Pd5Ge (C2/m), (110) surface, 13.3 Å film; hybrid DFT (HSE06); work function: 4.99 eV
WCo (R-3m), (10-10) surface, 5.4 Å film; DFT (PBEsol); work function: 4.66 eV